First-principles data

crystal	functional	thermal expansion at 300 K (a) [ppm/K]	thermal expansion at 300 K (b) [ppm/K]	thermal expansion at 300 K (c) [ppm/K]	experiment
2H-Ag	r2SCAN	21.0	21.0	19.5	Ag (Fm-3m): linear thermal expansion coefficient 19 10⁻⁶/K (at STP), linear thermal expansion coefficient 19.5 10⁻⁶/K (273 to 373 K, mean, from total elongation 0-100 °C)